{"compound": "YbCd2", "space_group": "P63/mmc", "method": "r2SCAN", "volume [A^3/atom]": 24.2}